Task: estimate the DFT-r2SCAN result for Sr2B4SnPbS12 (P-1, no. 2) (remark: doubtful: it includes the strain energy of another functional's geometry).
Answer: mixing enthalpy with respect to R-3 SrB2PbS6 and R-3 SrB2SnS6 0.196 meV per atom